At the DFT-r2SCAN level, Ta5B6 (#65) shows a shear modulus of 228 GPa, an elastic modulus (E) of 548 GPa, a Poisson ratio of 0.20, a D_calc of 13.8 g/cm3, a hydrostatic bulk modulus of 306 GPa and a Ranganathan–Ostoja-Starzewski anisotropy index of 0.12.
At the DFT-r2SCAN level, SrLaAu2 (Amm2) shows a shear modulus of 19.0 GPa, an elastic modulus (E) of 51.1 GPa, a Poisson ratio of 0.35, a D_calc of 9.09 g/cm3, a hydrostatic bulk modulus of 55.1 GPa and a Ranganathan–Ostoja-Starzewski anisotropy index of 0.24.
According to DFT-r2SCAN, LaYAg2Sn2 (P3m1) has a shear modulus of 41.7 GPa, an elastic modulus (E) of 105 GPa, a Poisson ratio of 0.26, a D_calc of 7.45 g/cm3, a hydrostatic bulk modulus of 70.0 GPa and a Ranganathan–Ostoja-Starzewski anisotropy index of 0.20.
At the DFT-r2SCAN level, NZP-type CdZr4(PO4)6 shows a shear modulus of 45.4 GPa, an elastic modulus (E) of 119 GPa, a Poisson ratio of 0.32, a D_calc of 3.42 g/cm3, a hydrostatic bulk modulus of 104 GPa and a Ranganathan–Ostoja-Starzewski anisotropy index of 0.26.
At the DFT-r2SCAN level, Sc7Hf2 (P-31m) shows a shear modulus of 23.4 GPa, an elastic modulus (E) of 62.4 GPa, a Poisson ratio of 0.33, a D_calc of 5.13 g/cm3, a hydrostatic bulk modulus of 61.4 GPa and a Ranganathan–Ostoja-Starzewski anisotropy index of 1.8.
At the DFT-r2SCAN level, Ba2Cu3O6 (#10) shows a shear modulus of 23.3 GPa, an elastic modulus (E) of 63.8 GPa, a Poisson ratio of 0.37, a D_calc of 5.39 g/cm3, a hydrostatic bulk modulus of 72.7 GPa and a Ranganathan–Ostoja-Starzewski anisotropy index of 5.9.
At the DFT-r2SCAN level, MgBeSn2P4 (#82) shows a shear modulus of 39.3 GPa, an elastic modulus (E) of 99.4 GPa, a Poisson ratio of 0.26, a D_calc of 3.67 g/cm3, a hydrostatic bulk modulus of 70.1 GPa and a Ranganathan–Ostoja-Starzewski anisotropy index of 0.53.
According to DFT-r2SCAN, Mg2Pd4InSn (#166) has a shear modulus of 40.1 GPa, an elastic modulus (E) of 108 GPa, a Poisson ratio of 0.35, a D_calc of 8.82 g/cm3, a hydrostatic bulk modulus of 124 GPa and a Ranganathan–Ostoja-Starzewski anisotropy index of 2.4.
According to DFT-r2SCAN, BaScSe2F (#123) has a shear modulus of 41.9 GPa, an elastic modulus (E) of 104 GPa, a Poisson ratio of 0.24, a D_calc of 4.99 g/cm3, a hydrostatic bulk modulus of 66.3 GPa and a Ranganathan–Ostoja-Starzewski anisotropy index of 0.19.
According to DFT-r2SCAN, Hf3IrN (#63) has a shear modulus of 99.1 GPa, an elastic modulus (E) of 255 GPa, a Poisson ratio of 0.29, a D_calc of 15.1 g/cm3, a hydrostatic bulk modulus of 201 GPa and a Ranganathan–Ostoja-Starzewski anisotropy index of 0.37.
According to DFT-r2SCAN, BaAgSF (P4/nmm) has a shear modulus of 26.7 GPa, an elastic modulus (E) of 69.5 GPa, a Poisson ratio of 0.30, a D_calc of 5.83 g/cm3, a hydrostatic bulk modulus of 57.7 GPa and a Ranganathan–Ostoja-Starzewski anisotropy index of 0.44.
At the r²SCAN+U level, Sr10Fe5WMo4O30 (P-1) shows a shear modulus of 62.5 GPa, an elastic modulus (E) of 166 GPa, a Poisson ratio of 0.33, a D_calc of 5.91 g/cm3, a hydrostatic bulk modulus of 159 GPa and a Ranganathan–Ostoja-Starzewski anisotropy index of 0.41.
At the r²SCAN+U level, Sr3CuFe2O9 (P-3m1) shows a shear modulus of 86.7 GPa, an elastic modulus (E) of 219 GPa, a Poisson ratio of 0.26, a D_calc of 5.71 g/cm3, a hydrostatic bulk modulus of 154 GPa and a Ranganathan–Ostoja-Starzewski anisotropy index of 0.10.
At the r²SCAN+U level, YCrWO6 (#163) shows a shear modulus of 75.6 GPa, an elastic modulus (E) of 197 GPa, a Poisson ratio of 0.30, a D_calc of 6.38 g/cm3, a hydrostatic bulk modulus of 161 GPa and a Ranganathan–Ostoja-Starzewski anisotropy index of 0.46.
According to DFT-r2SCAN, Ti2Ni3Cu3 (#155) has a shear modulus of 57.0 GPa, an elastic modulus (E) of 155 GPa, a Poisson ratio of 0.36, a D_calc of 7.88 g/cm3, a hydrostatic bulk modulus of 179 GPa and a Ranganathan–Ostoja-Starzewski anisotropy index of 0.90.
At the r²SCAN+rVV10 level, WSe2 (#187) shows a shear modulus of 30.8 GPa, an elastic modulus (E) of 76.7 GPa, a Poisson ratio of 0.25, a D_calc of 9.07 g/cm3, a hydrostatic bulk modulus of 35.4 GPa and a Ranganathan–Ostoja-Starzewski anisotropy index of 8.4. As measured, WSe2 (2H, P63/mmc) has a density of 9.4 g/cm³. As measured, WSe2 (P63/mmc) has a Young's modulus of 258.6 GPa (monolayer) and a bulk modulus of 72 GPa.